Simulation summary

[transition-state theory on optB88-vdW//r2SCAN+rVV10] amorphous HfO2 surface with an OH density of 6.7 nm⁻², reaction O-[C3H9Si]* + LaCp3 → O-La(C5H5)2* + [C3H9Si]C5H5 (LaCp3 = tris(cyclopentadienyl)lanthanum) at a full inhibitor layer of (dimethylamino)trimethylsilane (bound by SiMe3(NMe2) + H* → SiC3H9* + C2H7N; 2.5 per nm²), in-plane cell area 1.19 nm², pressure of the gas 10 Pa (remark: not checked against measurements; one patch of a glass that a learned potential made; with estimated vibrations): base-10 logarithm of the per-site net rate in s⁻¹ at 150 °C, assuming no competing reactions = -23.7, base-10 logarithm of the per-site net rate in s⁻¹ at 250 °C, assuming no competing reactions = -18.4, base-10 logarithm of the per-site net rate in s⁻¹ at 350 °C, assuming no competing reactions = -15.7